Q: What does PBE+D4 give for smithsonite (zinc carbonate)?
A: The harmonic mean of the directional hole effective masses is 1.681 m_e.

Q: What does DFT-LDA give for Ge2STe (R3m) (biaxial ε∥ = +0.5%, (0001) plane) (remark: doubtful)?
A: The harmonic mean of the directional hole effective masses is 0.222 m_e.

Q: What does PBE+D3(BJ) give for cubic boron arsenide (at a pressure of 6 GPa)?
A: The harmonic mean of the directional hole effective masses is 0.234 m_e.

Q: What does r²SCAN give for rocksalt calcium sulfide (Fm-3m) (at a pressure of 1 GPa)?
A: The harmonic mean of the directional hole effective masses is 0.505 m_e.

Task: estimate the GLLB-SC result for boron nitride (F-43m) (+2% (111) biaxial strain, out-of-plane dimension fixed).
Answer: harmonic mean of the directional hole effective masses 0.550 m_e

Task: estimate the GGA-PBEsol result for Na2LiRh3O6 (C2/m) (remark: doubtful).
Answer: harmonic mean of the directional hole effective masses 4.771 m_e

Q: What does WC give for Cs2AgSbCl6 double perovskite (Fm-3m)?
A: The harmonic mean of the directional hole effective masses is 0.349 m_e.

Task: estimate the DFT-LDA result for elpasolite Cs2NaYBr6 (remark: doubtful).
Answer: harmonic mean of the directional hole effective masses 1.157 m_e

Q: What does GGA-PBE give for YScInN3 (I4mm)?
A: The harmonic mean of the directional hole effective masses is 0.379 m_e.

Task: estimate the GGA-PBEsol result for zinc-blende ZnS (F-43m) (+3% uniaxial strain along [001]).
Answer: harmonic mean of the directional hole effective masses 0.360 m_e, strain energy Es 3.096 meV atom⁻¹ and uniaxial normal stress (compression negative) 1.858 GPa
Experimentally, unstrained ZnS (zincblende, F-43m) has a hole mass of 0.59 m_e (300 K).

Q: What does revPBE give for NaLi5Sb2 (P3m1)?
A: The harmonic mean of the directional hole effective masses is 0.440 m_e.

Q: What does GGA-PBEsol give for α-boron suboxide (remark: doubtful)?
A: The harmonic mean of the directional hole effective masses is 0.542 m_e.

Q: What does GGA-PBEsol give for half-Heusler HfPtGe?
A: The harmonic mean of the directional hole effective masses is 0.317 m_e, the Voigt–Reuss–Hill shear modulus is 65.72 GPa, the Young's modulus (Voigt–Reuss–Hill average) is 174.0 GPa, the elastic stiffness constant C11 is 227.2 GPa and the elastic stiffness constant C12 is 132.9 GPa.

Q: What does GGA-PBE give for Al4PAs3 (I-42m)?
A: The harmonic mean of the directional hole effective masses is 0.256 m_e.

Task: estimate the GGA-PBEsol result for MgZnO2 (P4/mmm) (biaxial ε∥ = +1.2%, (001) plane).
Answer: harmonic mean of the directional hole effective masses 0.742 m_e, Voigt–Reuss–Hill shear modulus 91.57 GPa, Young's modulus (Voigt–Reuss–Hill average) 231.4 GPa, elastic stiffness constant C11 281.5 GPa and elastic stiffness constant C12 66.92 GPa

Task: estimate the GGA-PBEsol result for chalcopyrite-type LiPN2.
Answer: harmonic mean of the directional hole effective masses 1.208 m_e